Computed values

hydroxylated (-111) surface of monoclinic HfO2 with terminal and bridging OH coverages of 2.3 and 2.3 nm⁻², respectively, MoF6 adsorbed, A = 1.31 nm² per cell; HSE06-D3(BJ)//r2SCAN+rVV10 (remark: not checked against measurements; includes a rearrangement of the surface; the adsorbed molecule has a nearly broken bond; the reference surface relaxed to a lower form); molecular adsorption energy (negative if bound): -2.52 eV
pristine TiN(100), H2 adsorbed on a full inhibitor layer of HCOOH (bound by HCOOH → CHO2* + ½ H2; 5.6 per nm²), A = 1.78 nm² per cell; optB88-vdW//r2SCAN+rVV10 (remark: r2SCAN+rVV10 missed its lab check on layers' densities and losses); molecular adsorption energy (negative if bound): -0.11 eV